First-principles data

aqueous conversion of [SnCl(OH)(H2O)2] (seesaw, singlet) to [SnCl(OH)] (bent, singlet), balanced by liquid water by LC-ωPBE-D3(BJ)/SMD//B3LYP-D4 with no outer waters (remark: not checked against measurements) → standard Gibbs free energy change at 25 °C 7.3 kJ mol⁻¹
SiH2Cl2 adsorbed on hydroxylated bixbyite In2O3(111), with 3.4 bridging OH per nm², coverage 0.56 per nm², intact by r2SCAN+rVV10 (remark: a bond of the surface opens) → surface distortion energy 1.72 eV, distortion energy of the adsorbate, E_dist,ads 3.46 eV, adsorbate-surface interaction energy E_int at the adsorbed geometry -6.89 eV, ΔE_c,nl on adsorption (nonlocal dispersion term) -0.34 eV, ΔZPE of adsorption 0.04 eV, highest harmonic ν̃ of the adsorbate 2296 1/cm
a free-standing (112) film of 8 cation layers cut from tetragonal (P42/nmc) Hf0.5Zr0.5O2, indexed on a 3.6 × 3.6 × 5.2 Å cell, Hf and Zr in alternate planes, with 2 × (O replaced by 2 F) on each face per 37 Å² cell by r2SCAN on r2SCAN+rVV10 geometries (remark: not checked against measurements) → specific surface energy (mean of both faces, relative to the crystal and free HF and H2O at 0 K) -0.69 J/m2, energy with respect to the bulk monoclinic (P21/c) phase and isolated HF and H2O molecules at 0 K -82.6 meV per cation, E(parent bulk) − E(monoclinic P21/c bulk) 114.1 meV per cation, vacuum-level difference ΔE_vac between the two sides (absolute value) 0.01 eV
aqueous cleavage of the Hf-O bond of Hf(OH)3-OZr(OH)3 (a cluster model of doped or mixed HfO2) by water, 3 further explicit waters, in pure water, hydrolysis by LC-ωPBE-D3(BJ)/SMD//B3LYP-D4 (remark: this method missed its lab check; the change with temperature is unreliable; the metal has fewer neighbors than in many solids, so may react far more easily than its film; the metal may hold too few waters; ωB97M-V's barriers on metals are below measured ones; forms with a further bridge, which can be much lower, were left out) → common logarithm of the transition-state theory (TST) rate per bond per second in pure water at 80 °C 3.8, common logarithm of the transition-state theory (TST) rate per bond per second in pure water at 160 °C 5.3
bare C54-TiSi2(001), reaction Hf(OtBu)4 → C16H35HfO4* + H* (by C-H scission; Hf(OtBu)4 = tetrakis(tert-butoxo)hafnium), 1.57 nm² cell by r2SCAN+rVV10 (remark: the slab has a lower form) → q_Bader of the reacting Ti atom at the transition state 1.39 e, q_Bader of the reacting C atom at the transition state -0.34 e, q_Bader of the reacting H atom at the transition state -0.29 e
amorphous InGaZnO4 (cooled at 270 K/ps), In atom (neighbours O at 2.10, 2.13, 2.19, 2.26 and 2.55 Å; H at 1.78 Å; nearest metal Ga at 3.01 Å; 1.78 Å from the defect) at an O vacancy holding two H (charge 0; as two H on metals; the missing O was bonded to 2 In and 1 Ga; nearest metals Ga at 1.8 Å, In at 2.3 Å, Zn at 2.8 Å, In at 2.9 Å and Zn at 3.5 Å) by r2SCAN ΔSCF (remark: not checked against measurements; a learned potential made the glass; includes a lasting rearrangement of the glass) → ΔBE(In 3d) relative to the In mean in the defect-free film 0.04 eV
amorphous In-Ga-Zn oxide (In:Ga:Zn = 2:1:1), Zn atom (neighbours O at 1.89, 1.91 and 2.06 Å; H at 1.66 Å; nearest metal In at 2.88 Å; 1.66 Å from the defect) at an O vacancy holding one H (charge -1; as H on metal; the missing O was bonded to 3 In and 1 Zn; nearest metals Ga at 1.6 Å, In at 1.7 Å, In at 2.4 Å, Zn at 3.0 Å and In at 3.6 Å) by HSE06 on r2SCAN geometries (remark: such values missed their lab check; a learned potential made the glass; metals trap two of the electrons, and in HSE06 such forms are almost never as stable as charge +1) → C_Q(⁶⁷Zn) -25.7 MHz, asymmetry parameter of the nuclear quadrupole interaction 0.69
LaF3(0001), reaction La* + F* + SiBr4(g) → LaBr* + SiFBr3(g) at a top La atom (originally bonded to 9 F), 1.33 nm² cell by r2SCAN+rVV10 (remark: not checked against measurements) → reaction energy for uptake of the ligand -0.78 eV
gaseous OsI⁺, quintet, cation of: osmium monoiodide by ωB97X-D3(BJ) → Os-I internuclear distance 2.404 Å
NbOI2-type NbOCl2 monolayer, at +2% biaxial strain, uniform polarization reversal at fixed lattice by HSE06 on r2SCAN+rVV10 geometries (remark: not checked against measurements; not at this method's own saddle) → switching barrier 120.86 meV per 8-atom cell
amorphous mixed oxide of indium, gallium and zinc in the atomic proportions 1:4:1, In atom (bonded to 4 O; to 5 O without the defect; 2.72 Å from the defect) at an O vacancy (charge +2; the missing O was bonded to 1 In and 2 Ga; nearest metals Ga at 2.6 Å, In at 2.7 Å, Ga at 3.1 Å, Ga at 3.3 Å and Zn at 3.4 Å) by DFT-r2SCAN (remark: such values missed their lab check, which had only other elements; a learned potential made the glass; includes a lasting rearrangement of the glass) → indium-115 quadrupolar coupling C_Q 244 MHz, asymmetry parameter of the nuclear quadrupole interaction 0.47
gaseous GeCl2(NMe3)⁺, doublet, cation of: dichloro(trimethylamine)germanium by ωB97X-D3(BJ) → centre-to-ligand Ge–Cl distance 2.110 Å, Ge-N internuclear distance 2.013 Å, bond angle ∠(Cl–Ge–Cl) 112 °, Cl–Ge–N angle 104 °
a-Ta2O5 slab with 4.7 surface OH per nm², MoOCl4 adsorbed, 1.27 nm² cell by transition-state theory on optB88-vdW//r2SCAN+rVV10 (remark: not checked against measurements; includes a surface proton's move; one patch of a glass that a learned potential made; the slab has a lower form) → Arrhenius E_a for molecular desorption at 250 °C 1.53 eV, log10[k_des,mol (s⁻¹)] at 150 °C -0.9, log10[k_des,mol (s⁻¹)] at 250 °C 2.6, log10[k_des,mol (s⁻¹)] at 350 °C 5.0, log10[k_des,mol (s⁻¹)] at 450 °C 6.7
the gas-phase dissociative electron attachment e⁻ + SnMeEt → SnMe⁻ + C2H5 by PBE0-D3(BJ)//ωB97X-D3(BJ) (remark: not checked against measurements) → thermodynamic threshold (T = 0 K) 1.15 eV
wurtzite AlN in P63mc, Ga on Al's site next to O on N's site, charge -1 by DFT-r2SCAN (remark: such values missed their lab check, which had only other elements) → initial-state ΔBE(Al 2p) vs. defect-free crystal (single atom at r = 2.0 Å from defect center) -0.15 eV, initial-state ΔBE(Al 2p) vs. defect-free crystal (single atom at r = 2.1 Å from defect center) -0.14 eV, initial-state ΔBE(Al 2p) vs. defect-free crystal (single atom at r = 2.3 Å from defect center) -0.33 eV, initial-state ΔBE(Al 2p) vs. defect-free crystal (single atom at r = 2.9 Å from defect center) -0.46 eV, initial-state Al 2p core-level binding-energy shift relative to the perfect crystal, averaged over 3 atoms 4.0 Å from the defect center -0.35 eV, initial-state Al 2p core-level binding-energy shift relative to the perfect crystal, averaged over 2 atoms 4.1 Å from the defect center -0.64 eV
O2/MoSi2(10-11) (hexagonal phase, Si termination) by rev-vdW-DF2 → ΔZPE of adsorption 0.04 eV, net charge of the adsorbed species by Bader analysis -1.63 e, ΔWF on adsorption, 1.07 nm² per adsorbate 0.34 eV, highest unscaled harmonic adsorbate frequency ω_max 608 1/cm
one Co atom on free-standing pristine monolayer 1H-WSe2, at 6% biaxial tension by RPBE on r2SCAN+rVV10 geometries (remark: not checked against measurements; may not be converged; a trap on the path costs more to leave; assumes that the spin changes freely; this method shows no barrier at that structure) → penetration barrier through the sheet from the landing site -0.09 eV
Σ99 (557)[1-10] symmetric tilt grain boundary in fcc Rh by PBEsol + Landauer transport (remark: the same calculation in r2SCAN missed its lab check) → specific resistance 0.342 fΩ m², mean reflection coefficient for electrons 43.2 %, Landauer conductance divided by cross-sectional area 1.264 ×10¹⁵ S/m²
O vacancy filled by one H in amorphous In-Sn-Zn oxide, In:Sn:Zn atomic ratio 3:1:2, charge +1, with H bonded to Sn at 1.89 Å, Sn at 2.19 Å, and 2.55 Å from the nearest O by DFT-r2SCAN (remark: a learned potential made the glass; this method's wavenumbers just missed their lab check) → highest harmonic wavenumber of H 1319 1/cm, H Bader charge -0.47 e
fluorinated monoclinic HfO2(-111), with 18.3 F per nm², ligand transfer F* + Hacac → acac* + HF, which hands acac to a top Hf atom (originally bonded to 5 F and 3 O), 1.31 nm² cell by r2SCAN+rVV10 (remark: the starting site has a lower form; the surface is metastable, as it has a lower form) → bond length of the newly formed O–Hf bond in the product state 2.05 Å
B + Mn system (two neutral atoms in free space), lowest electronic state found, classical scattering by the repulsive part of the potential, by centre-of-mass energy by scalar-relativistic ωB97M-V (remark: not checked against measurements) → elastic momentum-transfer cross section Q_m at 100 eV 1.77 Å², elastic momentum-transfer cross section Q_m at 300 eV 0.995 Å², elastic momentum-transfer cross section Q_m at 1000 eV 0.429 Å², elastic momentum-transfer cross section Q_m at 3000 eV 0.171 Å²
gas-phase dissociative electron attachment e⁻ + MoO(OEt) → Mo(OEt)⁻ + O by ωB97M-V//ωB97X-D3(BJ) (remark: not checked against measurements) → thermodynamic threshold (T = 0 K) 5.87 eV
the gas-phase reaction Ta(CH3)3Cl2 → Ta(CH2)(CH3)Cl2 + CH4 by PBE0-D3(BJ) → ν_imag of the transition state (magnitude) 1247 1/cm, d(C–H) at the transition state for the bond being cleaved 1.532 Å, d(Ta–C) at the transition state for the bond being cleaved 2.393 Å, forming C-H bond distance at the TS 1.457 Å
β-Si3N4(0001) with 6.0 OH/nm² and 6.0 NH/nm², reaction O-H* + Ru(acac)3 → O-Ru(acac)2* + Hacac (Ru(acac)3 = tris(acetylacetonato)ruthenium), 1.50 nm² cell by r2SCAN+rVV10 (remark: the saddle covers only part of the step; the slab has a lower form) → q_Bader of the reacting H atom at the transition state 0.66 e, q_Bader of the reacting Ru atom at the transition state 1.65 e